First-principles data

1. AlN (aluminum nitride), point defect Ru<sub>Al</sub>, charge -2, spin 3/2, about C3v symmetry, nucleus: N with 4 Al at 1.88 to 1.90 Å, 3.35 Å from the atom with the most spin: r2SCAN on HSE06 geometries ¹⁴N nuclear quadrupole coupling constant -0.09 MHz, net unpaired spin inside the atomic Voronoi polyhedron 0.015 electrons
2. h-BN, point defect Mg<sub>B</sub>, at the measured lattice, charge +1, spin 1, about C3v symmetry, nucleus: N with 3 B at 1.44 to 1.45 Å, 2.42 Å from the atom with the most spin, mean of 6 alike: r2SCAN on HSE06 geometries ¹⁴N nuclear quadrupole coupling constant 0.22 MHz, net unpaired spin inside the atomic Voronoi polyhedron 0.042 electrons
3. GaN (gallium nitride), As<sub>N</sub>-Be<sub>Ga</sub> complex, charge 0, spin 1/2, about Cs symmetry, nucleus: N with 1 Be at 1.73 Å and 3 Ga at 1.95 to 1.97 Å, 2.99 Å from the atom with the most spin, mean of 2 alike: r2SCAN on HSE06 geometries ¹⁴N nuclear quadrupole coupling constant -0.96 MHz, net unpaired spin inside the atomic Voronoi polyhedron 0.076 electrons
4. MgO (magnesium oxide), N<sub>O</sub>-N<sub>O</sub> complex, charge +2, spin 1, about D2h symmetry, nucleus: N with 1 N at 1.30 Å and 4 Mg at 2.03 to 2.32 Å, part of the defect and with the most spin, mean of 2 alike: r2SCAN on HSE06 geometries ¹⁴N nuclear quadrupole coupling constant 2.00 MHz, net unpaired spin inside the atomic Voronoi polyhedron 0.841 electrons
5. β-Si3N4 (P63/m), P on Si's site next to Ti on Si's site, charge 0, spin 1/2, about C1 symmetry, nucleus: N with 3 Si at 1.74 to 1.76 Å, 3.16 Å from the atom with the most spin: r2SCAN on HSE06 geometries ¹⁴N nuclear quadrupole coupling constant -2.27 MHz, net unpaired spin inside the atomic Voronoi polyhedron 0.019 electrons
6. hexagonal La<sub>2</sub>O<sub>3</sub> (P-3m1, #164), Ge<sub>La</sub>-N<sub>O</sub> complex, charge +3, spin 1/2, on the O site with 4 La at a mean 2.39 Å, about C1 symmetry, nucleus: N with 1 O at 1.35 Å, 1 Ge at 1.91 Å and 2 La at 2.71 to 2.86 Å, part of the defect and with the most spin: r2SCAN on HSE06 geometries (remark: the sign means little, as η is near 1) ¹⁴N nuclear quadrupole coupling constant 4.08 MHz
7. monoclinic Ga<sub>2</sub>O<sub>3</sub>, N<sub>O</sub>-Zn<sub>Ga</sub> complex, charge +2, spin 1, on the Ga site with 4 O at a mean 1.84 Å and the O site with 3 Ga at a mean 1.91 Å, about C1 symmetry, nucleus: N with 1 O at 1.27 Å and 1 Zn at 2.20 Å, part of the defect and with the most spin: r2SCAN on HSE06 geometries (remark: the ground state is unsure) ¹⁴N nuclear quadrupole coupling constant 2.28 MHz, net unpaired spin inside the atomic Voronoi polyhedron 1.291 electrons